Computed values

Ta2VMoO6 (R3) | r2SCAN (remark: doubtful: the cell and its end members may not have kept one structure) | ΔE_mix vs. R3 V3MoO6 and R3 Ta3MoO6: -96.38 meV/atom